DFT results

hybrid DFT (HSE06) predicts that orthorhombic AgY<sub>2</sub>Ge (Amm2, no. 38) has a ΔE<sub>f</sub> of -0.68 eV/atom. TPSS gives trigonal ordered In<sub>0.5</sub>Al<sub>0.5</sub>MoO<sub>4</sub> (P-3m1, no. 164) (-0.5% biaxial strain in the (0001) plane) an atomic volume of 16.5 Å³/atom. DFT (r2SCAN) predicts that tetragonal Ga<sub>2</sub>NiV (P4/mmm, no. 123) has an ab-plane ρ × λ of 12.76 10⁻¹⁶ Ω m² and a ρλ along the c-axis of 10.92 10⁻¹⁶ Ω m². GW (G0W0 from r2SCAN) predicts that rhombohedral SnZnSc<sub>2</sub>O<sub>6</sub> (R3, no. 146) (-2% uniaxial strain along [0001]) has a calculated bandgap energy of 5.13 eV. OFR2 gives monoclinic BiCsSeS (Cm, no. 8) an effective mass of electrons of 0.22 m₀. r2SCAN-L gives monoclinic ordered Pt<sub>3</sub>Si<sub>1.5</sub>Ge<sub>0.5</sub> (C2/m, no. 12) (remark: doubtful: it includes the strain energy of another functional's geometry) a mixing enthalpy with respect to Cmcm Pt<sub>3</sub>Ge<sub>2</sub> and Cmcm Pt<sub>3</sub>Si<sub>2</sub> of -6.602 meV atom⁻¹. DFT (r2SCAN) gives rhombohedral Mg<sub>2</sub>B (R-3m, no. 166) a ΔE<sub>f</sub> of -0.07 eV/atom. DFT (r2SCAN) gives triclinic AgYNa<sub>2</sub>I<sub>2</sub>Br<sub>4</sub> (P1, no. 1) a B<sub>0</sub> of 17 GPa. DFT (PBEsol) predicts that tetragonal VTiC<sub>2</sub> (P4/mmm, no. 123) has a N(E) within ~0.4 eV of E<sub>F</sub> of 0.411 states/eV per atom, a shear modulus (VRH average) of 210.0 GPa, a Young's modulus (Voigt–Reuss–Hill average) of 509.1 GPa, a highest Γ-point phonon frequency of the simulation cell of 696.5 1/cm, a mixing enthalpy with respect to Fm-3m TiC and Fm-3m VC of 11.48 meV atom⁻¹ and a Poisson's ratio ν<sub>H</sub> in the Hill approximation of 0.212. PBEsol+DMFT predicts that cubic RhCo<sub>3</sub> (Pm-3m, no. 221) has a maximum PM-phase persistent d-shell moment of 0.894 μ_B, a largest instantaneous d-electron local moment of 1.690 μ_B and a quasiparticle mass renormalization of 2.320. DFT (PBEsol) gives rhombohedral BiRa<sub>4</sub>P<sub>3</sub>H<sub>4</sub> (R3m, no. 160) a calculated bandgap energy of 0.46 eV. DD-r2SCANH predicts that LuSi2NbO8 (I-4m2) has a calculated bandgap energy of 5.11 eV. DFT (r2SCAN) gives chalcopyrite CdGeP2 (I-42d) (-2% biaxial strain in the (110) plane) (remark: without LO-TO splitting) a maximum zone-center phonon frequency (no LO-TO splitting) of 398 1/cm. hybrid DFT (HSE06) gives BaZnAl3 (I4mm) a minimum optical phonon frequency ω<sub>min</sub> at the Γ point (imaginary modes negative) of 104.8 1/cm. HSE06+BSE predicts that monoclinic MgSr<sub>5</sub>O<sub>6</sub> (C2/m, no. 12) has a BSE refractive index at 589 nm of 2.013. hybrid DFT (HSE06) gives PbSi2 (P2/m) (on the lattice of SnSi2) a calculated bandgap energy of 0.00 eV.